crystal & symmetry & functional & result \\
\hline
hexagonal HoAuGe & P6$_3$mc, No. 186 & r2SCAN & absorptive part of the interband relative permittivity at 0.5 eV 13; absorptive part of the interband relative permittivity at 0.75 eV 14; absorptive part of the interband relative permittivity at 1 eV 11; absorptive part of the interband relative permittivity at 1.25 eV 13; absorptive part of the interband relative permittivity at 1.5 eV 16; absorptive part of the interband relative permittivity at 2 eV 31 \\
monoclinic TlNiMnSe$_3$ & P2$_1$/m, No. 11 & r2SCAN & saturation magnetic polarisation J$_s$ 0.19 T; spin polarisation P(E$_F$) 69 % \\
monoclinic C$_{12}$H$_{13}$NO$_3$ & P2$_1$, No. 4 & r2SCAN+rVV10 & C 2p orbital occupancy per atom 2.7; normalized first moment of the occupied C 2p projected density of states about the VBM -4.47 eV; H 1s orbital occupancy per atom 0.7; normalized first moment of the occupied H 1s projected density of states about the VBM -5.12 eV; O 2p orbital occupancy per atom 4.6; normalized first moment of the occupied O 2p projected density of states about the VBM -3.12 eV \\
monoclinic BTO & C2/c, No. 15 & r2SCAN & average Ba Bader charge 1.59 e; average Ti Bader charge 2.26 e; average O Bader charge -1.28 e \\
Au2SnF8 & P-1 & r2SCAN+rVV10 & stiffness coefficient c$_{45}$ 3.3 GPa; stiffness coefficient c$_{46}$ 3.5 GPa; stiffness coefficient c$_{56}$ 9.7 GPa \\
Ca2FeSbO6 & I4/m & r2SCAN+U & energy offset ΔE to the next same-spin valence band 0.14 eV \\
orthorhombic RbNa$_2$NpO$_5$ & Immm, No. 71 & r2SCAN & mean atoms-in-molecules (AIM) basin volume for Rb 25.9 Å³; mean atoms-in-molecules (AIM) basin volume for Na 9.1 Å³; mean atoms-in-molecules (AIM) basin volume for Np 13.0 Å³; mean atoms-in-molecules (AIM) basin volume for O 17.2 Å³ \\
Ca3LaZn4 & P4/mmm & r2SCAN & computed bandgap energy 0.00 eV \\
Ba3Cu2P4 & C2/m & r2SCAN & average Ba Bader charge 1.21 e; average Cu Bader charge -0.02 e; average P Bader charge -0.90 e \\
FeRh4CuIn2 & P4/mmm & r2SCAN & absorptive part of the interband relative permittivity at 3 eV 14; absorptive part of the interband relative permittivity at 5 eV 6.8 \\
hexagonal NbPtGa & P6$_3$/mmc, No. 194 & r2SCAN & Fermi-level DOS including spin-orbit effects 0.55 per eV per atom \\
tetragonal Sr$_2$Rh$_3$CuSn$_4$ & P$\bar{4}$m2, No. 115 & r2SCAN & absorptive part of the interband relative permittivity at 0.5 eV 90; absorptive part of the interband relative permittivity at 0.75 eV 50; absorptive part of the interband relative permittivity at 1 eV 29; absorptive part of the interband relative permittivity at 1.25 eV 23; absorptive part of the interband relative permittivity at 1.5 eV 14; absorptive part of the interband relative permittivity at 2 eV 11 \\
orthorhombic YFeB$_4$ & Pbam, No. 55 & r2SCAN & Y 4d partial density of states at the Fermi level per eV per Y atom 0.15; Fe 3d partial density of states at the Fermi level per eV per Fe atom 0.60; B 2p partial density of states at the Fermi level per eV per B atom 0.098 \\
monoclinic Tl$_2$PbNpI$_8$ & P2/m, No. 10 & r2SCAN+U & average volume per atom 47.7 A^3/atom \\
rhombohedral Sr$_6$CdHf(BO$_3$)$_6$ & R$\bar{3}$, No. 148 & r2SCAN & modulus of the boron nuclear quadrupole coupling e²Qq/h 2.63 MHz; max. NQR freq. (B) 1.34 MHz \\
trigonal Nb$_3$Fe$_8$Ir & P3m1, No. 156 & r2SCAN & modulus of elasticity in shear 84.2 GPa; elastic modulus (E) 218 GPa; negative ratio of transverse to axial strain 0.29; calculated density 9.52 g/cm3; inverse volume compressibility 175 GPa; universal anisotropy index (5G_V/G$_R$ + K$_V$/K$_R$ − 6) 0.16 \\